First-principles data

Formula & Space group & Case & Method & (0001) out-of-plane strain [%] \\
\hline
HgZnSSe & R3m, #160 & (0001)-plane biaxial strain: +2% & DFT (PBE) & -1.403 \\
Bi₅SbSe₂Te₇ & P3m1, #156 & (0001)-plane biaxial strain: -0.5% & r2SCAN+D3(BJ) & 0.565 \\